Simulation summary

Task: estimate the r2SCAN result for Ni32B23As (Pm) (no spin).
Answer: calculated band gap 0.00 eV